First-principles data

BaCoP in P4/nmm | r2SCAN+rVV10 | main component Vzz of the EFG tensor at Ba -12.0 ×10²¹ V/m² | electric field gradient asymmetry η at the barium nucleus 0.00 | modulus of the barium nuclear quadrupole coupling e²Qq/h 68.4 MHz | highest nuclear quadrupole resonance frequency of barium 34.2 MHz | main component Vzz of the EFG tensor at Co -2.79 ×10²¹ V/m² | electric field gradient asymmetry η at the cobalt nucleus 0.00
CsRbCl6 in P2/m | r2SCAN+rVV10 shifted to the HSE06 gap | theoretical absorption onset relative to the band gap 0.12 eV | lowest photon energy with direct absorption coefficient α_dir ≥ 10 μm⁻¹ 3.98 eV | direct absorption coefficient at 589 nm 0.00 per μm | ideal solar cell efficiency η (thickness L = 0.5 μm, direct absorption) 0.2 %
Sr2Ir3As4 in Fmmm | DFT-r2SCAN | CIELAB lightness L* 72 | CIELAB a* 0.00 | CIELAB b* (+ yellow, − blue) -3 | chroma (C*ab) 3
GdH2 in Fm-3m | DFT-r2SCAN | Gd 5d contribution to N(EF) in states per eV per Gd atom 0.62 | Gd 4f contribution to N(EF) in states per eV per Gd atom 0.028 | H 1s contribution to N(EF) in states per eV per H atom 0.004
C8H8O4W in Aea2 | r2SCAN+rVV10 shifted to the HSE06 gap | n∞ 1.96 | optical dielectric constant 3.85 | RI at 589 nm 2.06 | Δn (long-wavelength limit) 0.121 | birefringence Δn at 589 nm 0.156 | Abbe number (νd) 13
FeTh8S17 in C2/m | DFT-r2SCAN | theoretical min. direct gap 0.92 eV | bandgap calculated with spin–orbit coupling (SOC) 0.91 eV
Sc4TeS2 in Cmcm | DFT-r2SCAN | main component Vzz of the EFG tensor at Te -12.8 ×10²¹ V/m² | electric field gradient asymmetry η at the tellurium nucleus 0.95 | main component Vzz of the EFG tensor at S -1.62 ×10²¹ V/m² | electric field gradient asymmetry η at the sulfur nucleus 0.33 | modulus of the sulfur nuclear quadrupole coupling e²Qq/h 2.71 MHz | highest nuclear quadrupole resonance frequency of sulfur 1.38 MHz
Tl2Hg2UI6 in C2/m | r2SCAN+rVV10 shifted to the HSE06 gap | n∞ 2.28 | optical dielectric constant 5.19 | RI at 589 nm 2.64 | Δn (long-wavelength limit) 0.171 | birefringence Δn at 589 nm 0.404 | lowest photon energy with direct absorption coefficient α_dir ≥ 1 μm⁻¹ 1.92 eV
TbNiSb2 in P4/nmm | DFT-r2SCAN | dNN(Ni–Sb) 2.53 angstrom | Sb–Sb nearest-neighbor distance 3.07 angstrom | dNN(Tb–Ni) 3.13 angstrom
MoO(PO4) in Cc | DFT-HSE06 | highest Mo on-site moment magnitude within atom-centered spheres 0.42 Bohr magnetons
PbNpF6 in Fm-3m | DFT-r2SCAN | dNN(Np–F) 2.17 angstrom | dNN(Pb–F) 2.45 angstrom
KDy(CO3)2 in C2/c | r2SCAN shifted to the HSE06 gap | n∞ 1.64 | optical dielectric constant 2.68 | RI at 589 nm 1.65 | Δn (long-wavelength limit) 0.123 | birefringence Δn at 589 nm 0.128 | Abbe number (νd) 62